DFT results

* CrMoN<sub>2</sub> [#164]: TPSS atomic volume 9.1 Å³ per atom